At the DFT (LDA) level, Al8PbIn3 [P-3m1] (remark: doubtful: the cell and its end members may not have kept one structure) shows a ΔE_mix vs. P-3m1 InAl2 and P-3m1 PbAl2 of 8.007 meV/atom. According to DFT (LDA), Al8Pb3In [P-3m1] (remark: doubtful: the cell and its end members may not have kept one structure) has a ΔE_mix vs. P-3m1 InAl2 and P-3m1 PbAl2 of 6.803 meV/atom.